Calculated properties

LDA run on LiAgAu2 [F222] finished: volume = 15.5 Å³ per atom
PBEsol run on SrPbHf2O6 [I-42m], (100)-oriented surface, 11.4 Å thick film finished: mean distance to the nearest neighbour = 2.115 Å, distance between the film's outermost nuclei = 10.55 Å, shortest distance between two atoms = 1.935 Å
LDA run on TaMoSe4 [Cm], atomically thin sheet, 2-layer finished: work function = 5.70 eV
r2SCAN run on Pt3Te2Se2S2 [P1] (remark: doubtful: it includes the strain energy of another functional's geometry) finished: energy of mixing from Pt3Se4S2 and Pt3Te4S2 in the R3 structure = 8.613 meV/atom
PBE run on LaY5Nb2O14 [C2/m] finished: density = 5.527 g/cm³, mean distance to the nearest neighbour = 2.102 Å, lattice constant a = 7.423 Å, lattice constant b = 10.63 Å, lattice constant c = 7.565 Å, β of the conventional cell = 90.07 °
PBEsol run on ordered In0.25Al0.75As [Cm], (010)-oriented surface, 6.1 Å thick film finished: mean distance to the nearest neighbour = 2.468 Å, distance between the film's outermost nuclei = 4.753 Å, shortest distance between two atoms = 2.428 Å
PBEsol run on Ag4Zn2Si2S7O [P1] finished: energy of mixing from Ag2ZnSiO4 and Ag2ZnSiS4 in the Pc structure = 14.69 meV/atom
PBE run on Tl2ZnI3Cl [P2_1] finished: calculated band gap = 3.08 eV
PBE run on h-MgO [P63/mmc], (0001) surface, 12.7 Å film finished: surface energy = 0.78 J/m² [lab value: MgO (Fm-3m): mean surface energy = 1 J/m² (298 K, in vacuum or inert gas)]
r2SCAN run on Na2BiNbO6 [Fm-3m] (remark: doubtful) finished: hole mass (harmonic mean over directions) = 1.534 m_e
RPBE run on HfZrTi2O8 [Pmm2], neutral O interstitial (O_i), pure-element reservoirs, 48-atom supercell (remark: doubtful: it includes the strain energy of another functional's geometry) finished: formation energy = 1.12 eV
PBEsol run on Zr2GaBi [Amm2] finished: formation energy = -0.42 eV per atom